DFT results

Within MACE-MPA-0 (machine-learned potential), In3GaPSb3 (space group R3m) (remark: without LO-TO splitting) is found to have a top zone-centre optical mode of 289 cm⁻¹.

AlLa$_{2}$Pt (space group R3m, rhombohedral) was studied in MACE-MPA-0 (machine-learned potential) (remark: without LO-TO splitting), where its top zone-centre optical mode equals 234 cm⁻¹.